AgBO2 [C2/c], (001) surface, 9.5 Å film by HSE06 => mean distance to the nearest neighbour 1.592 Å, distance between the film's outermost nuclei 8.847 Å, shortest distance between two atoms 1.288 Å
BaGa₂Al₄, (110) thin film, approximately 9 Å thick, indexed in the ordered unit cell, with Ge on the outermost Ga sites by PBEsol => mean distance to the nearest neighbour 2.693 Å, height between the outermost atoms 7.404 Å, distance from a replaced site to the nearest atom of the rest of the film 2.523 Å
BaGeOsO₆(112̄0) [P312, trigonal], slab thickness = 10.3 Å by HSE06 => mean distance to the nearest neighbour 1.918 Å, distance between the film's outermost nuclei 10.80 Å, shortest distance between two atoms 1.660 Å
Ag₉Cu(100) [C2/m, monoclinic], slab thickness = 9.9 Å by r2SCAN => mean distance to the nearest neighbour 2.811 Å, distance between the film's outermost nuclei 7.837 Å, shortest distance between two atoms 2.763 Å
Cd₃HgSeTe₃(010) [Cm, monoclinic], slab thickness = 11.3 Å by HSE06 => mean distance to the nearest neighbour 2.717 Å, distance between the film's outermost nuclei 9.691 Å, shortest distance between two atoms 2.593 Å
InAl₄PSb₄(100) [I4̄, tetragonal], slab thickness = 14.4 Å by r2SCAN => mean distance to the nearest neighbour 2.574 Å, distance between the film's outermost nuclei 13.76 Å, shortest distance between two atoms 2.391 Å
MgCoAs(110) [Pnma, orthorhombic], slab thickness = 8.4 Å by r2SCAN (remark: doubtful) => mean distance to the nearest neighbour 2.417 Å, distance between the film's outermost nuclei 8.376 Å, shortest distance between two atoms 2.218 Å
Na₄OI₂(100) [I4/mmm, tetragonal], slab thickness = 9.3 Å by HSE06 => mean distance to the nearest neighbour 2.542 Å, distance between the film's outermost nuclei 7.362 Å, shortest distance between two atoms 2.227 Å
Ca₂CuGe₂(010) [C2/m, monoclinic], slab thickness = 8.6 Å by PBEsol => mean distance to the nearest neighbour 2.643 Å, distance between the film's outermost nuclei 6.596 Å, shortest distance between two atoms 2.380 Å
scrutinyite (PbO₂), (010) facet, slab thickness = 8.9 Å by r2SCAN => mean distance to the nearest neighbour 2.112 Å, distance between the film's outermost nuclei 7.858 Å, shortest distance between two atoms 2.088 Å
Ag₂Zn₂TeO₆(010) [C2/m, monoclinic], slab thickness = 9.2 Å by HSE06 => mean distance to the nearest neighbour 1.998 Å, distance between the film's outermost nuclei 7.525 Å, shortest distance between two atoms 1.905 Å
LaIr₂Ge₂(100) [P4/nmm, tetragonal], slab thickness = 4.3 Å by r2SCAN => mean distance to the nearest neighbour 2.562 Å, distance between the film's outermost nuclei 2.513 Å, shortest distance between two atoms 2.436 Å
GaAlAsSb(100) [Pmm2, orthorhombic], slab thickness = 18.8 Å by HSE06 => mean distance to the nearest neighbour 2.526 Å, distance between the film's outermost nuclei 17.53 Å, shortest distance between two atoms 2.434 Å
NbCo2Cu [Fm-3m], (110) surface, 6.1 Å film by r2SCAN => mean distance to the nearest neighbour 2.434 Å, distance between the film's outermost nuclei 4.270 Å, shortest distance between two atoms 2.390 Å
ZrNb2C2, (100) film, about 10 Å thick (on the ordered crystal's own axes), with Si for the outermost C by PBEsol => mean distance to the nearest neighbour 2.240 Å, height between the outermost atoms 9.671 Å, distance from a replaced site to the nearest atom of the rest of the film 2.569 Å
BaCu₂Al(101̄0) [P6₃/mmc, hexagonal], slab thickness = 7.4 Å by r2SCAN => mean distance to the nearest neighbour 2.609 Å, distance between the film's outermost nuclei 6.391 Å, shortest distance between two atoms 2.425 Å
CrSeBr [Pmmn, orthorhombic], two-dimensional (2D) nanosheet, number of layers: 1 by rVV10 => mean distance to the nearest neighbour 2.543 Å, height between the outermost atoms 5.776 Å, lattice constant a 3.652 Å, lattice constant b 5.068 Å
Sb₅Se₈(001) [F4̄3m, cubic], slab thickness = 17.5 Å by r2SCAN => mean distance to the nearest neighbour 2.663 Å, distance between the film's outermost nuclei 14.73 Å, shortest distance between two atoms 2.525 Å
InGeTe3 [P-31m], sheet, 4 layers by r2SCAN+D3(BJ) => mean distance to the nearest neighbour 2.628 Å, height between the outermost atoms 25.31 Å, mean spacing of the layers 7.171 Å
EuHg₃(0001) [P6₃/mmc, hexagonal], slab thickness = 7.6 Å by PBEsol (remark: not the ground state) => mean distance to the nearest neighbour 3.179 Å, distance between the film's outermost nuclei 5.283 Å, shortest distance between two atoms 3.145 Å
InTeS(010) [Cmcm, orthorhombic], slab thickness = 13.8 Å by PBEsol => mean distance to the nearest neighbour 2.697 Å, distance between the film's outermost nuclei 13.32 Å, shortest distance between two atoms 2.541 Å
Ta2Si [Pnma], (100) surface, 13.4 Å film by r2SCAN => mean distance to the nearest neighbour 2.563 Å, distance between the film's outermost nuclei 12.25 Å, shortest distance between two atoms 2.474 Å
tetragonal BiOBr [P4/nmm, tetragonal], two-dimensional (2D) nanosheet, 2-layer by HSE06+D3 => mean distance to the nearest neighbour 2.601 Å, height between the outermost atoms 14.29 Å, mean spacing of the layers 8.597 Å
VCu₃O₆(100) [Cmc2₁, orthorhombic], slab thickness = 7.9 Å by r2SCAN => mean distance to the nearest neighbour 1.787 Å, distance between the film's outermost nuclei 6.493 Å, shortest distance between two atoms 1.682 Å
RuBiSb(010) [P2₁/c, monoclinic], slab thickness = 13.6 Å by r2SCAN => mean distance to the nearest neighbour 2.637 Å, distance between the film's outermost nuclei 12.39 Å, shortest distance between two atoms 2.512 Å
La₂Zn₂In(100) [P4/mbm, tetragonal], slab thickness = 14.4 Å by r2SCAN => mean distance to the nearest neighbour 2.854 Å, distance between the film's outermost nuclei 13.00 Å, shortest distance between two atoms 2.563 Å
NaAg₂TlSe₂(112̄0) [P3̄m1, trigonal], slab thickness = 11.1 Å by HSE06 => mean distance to the nearest neighbour 2.792 Å, distance between the film's outermost nuclei 9.308 Å, shortest distance between two atoms 2.580 Å
Sc₂Pt₂Ga₃Al(010) [Cm, monoclinic], slab thickness = 10.5 Å by r2SCAN => mean distance to the nearest neighbour 2.587 Å, distance between the film's outermost nuclei 8.685 Å, shortest distance between two atoms 2.489 Å
In₄GaAs₂Sb₃(010) [Imm2, orthorhombic], slab thickness = 8.9 Å by r2SCAN => mean distance to the nearest neighbour 2.678 Å, distance between the film's outermost nuclei 7.622 Å, shortest distance between two atoms 2.560 Å
ZrCuSn(112̄0) [P6₃mc, hexagonal], slab thickness = 6.6 Å by r2SCAN => mean distance to the nearest neighbour 2.685 Å, distance between the film's outermost nuclei 4.799 Å, shortest distance between two atoms 2.620 Å
TaNbVW, (110) thin film, about 11 Å thick, with titanium in place of the outermost niobium by PBEsol => mean distance to the nearest neighbour 2.667 Å, height between the outermost atoms 8.819 Å, distance from a replaced site to the nearest atom of the rest of the film 2.656 Å
BaRh₂GaAs(100) [I4mm, tetragonal], slab thickness = 8.4 Å by r2SCAN => mean distance to the nearest neighbour 2.581 Å, distance between the film's outermost nuclei 6.664 Å, shortest distance between two atoms 2.354 Å